Calculated properties

According to transition-state theory on optB88-vdW//r2SCAN+rVV10, N,N-dimethylaniline adsorbed on clean TiN(100) (A = 1.16 nm², P = 10 Pa) (remark: not checked against measurements) has a log10 of the equilibrium fractional coverage by the intact molecule at 250 °C, ignoring reactions of -1.6. At the PBEsol ΔSCF on HSE06 geometries level, a Hf atom (bonded to 6 O at 2.02 to 2.54 Å; 2.1 Å from the defect's centre; 4.7 Å into the amorphous HfO2 from the interface) at an O vacancy (charge +1; spin moment 1 μB; 3.1 Å into the amorphous HfO2 from the interface) in a stack of amorphous HfO2 on an amorphous Al2O3 substrate (remark: atoms' shifts narrowly missed their lab check; one small model of the interface; includes a move of the unpaired electrons, which photoemission may not show; the frozen core made Hf's shifts 21% too large in test molecules) shows a screening contribution to the Hf 4f binding-energy shift with respect to the average inside the a-HfO2 without the defect of -0.27 eV. According to harmonic transition-state theory on RPBE//rev-vdW-DF2, cyclo[C(O)CCHCH2CCHCHCH2]_ads → cyclo[CCCH2CHCHCCH2CH]_ads + O_ads at the rhodium (211) surface has a log₁₀ of the forward rate constant kf (s⁻¹) at 200 °C of 3.7, a log₁₀ of the forward rate constant kf (s⁻¹) at 300 °C of 5.3, a log₁₀ of the forward rate constant kf (s⁻¹) at 400 °C of 6.4 and a log10 of the backward rate constant in site⁻¹ s⁻¹ at 300 °C and unit coverages of 4.1. At the ωB97M-V without VV10//ωB97X-D3(BJ) level, gaseous In(dmp) (name: (3-dimethylaminopropyl)indium) shows a molecular dipole moment of 3.21 D. According to ωB97M-V/SMD//B3LYP-D4 with 12 explicit outer waters, aqueous [Hf(C2H3O2)(OH)5]²⁻ (pentagonal bipyramidal, singlet, ligand bound by 2 carboxyl O; ligand, in any protonation state: acetate) has a summed IAO partial charge of the outer waters of -0.87 e. According to DFT-r2SCAN, N at the Cu(111)/bcc Ta(110) coincidence interface (one impurity atom per 0.78 nm², near-coincidence match of 14:10 surface cells, in-plane rotation 10.2°, misfit accommodated by straining the tantalum 3.1% and -2.7%) (remark: this method missed its lab check; an idealized interface, with no sites tried inside the Ta; the conductor would break within itself first) has a Rice-Wang change in cleavage work per impurity atom (negative when embrittling), impurity left on the Cu side of the cleaved interface of 3.84 eV and a change in work of separation per unit area (solute on the Cu fracture surface) of 0.79 J m-2. At the B2GP-PLYP-D3(BJ)//ωB97X-D3(BJ) level, the gas-phase dissociative ionization e⁻ + iPr → C3H6 + H⁺ + 2 e⁻ (parent molecule: isopropyl radical) (remark: not checked against measurements) shows an Eth (thermochemical, 0 K) of 15.09 eV. According to DFT-r2SCAN, D019 WIr3 (DFT-r2SCAN optimised crystal structure) has a product of bulk resistivity and electron mean free path for current along a, with constant mean free path of 11.5 ×10⁻¹⁶ Ω m², a product of bulk resistivity and electron mean free path for current along c, with constant mean free path of 8.68 ×10⁻¹⁶ Ω m² and a resistivity-mean free path product ρλ in the constant-λ approximation (from the orientationally averaged conductivity) of 10.4 ×10⁻¹⁶ Ω m².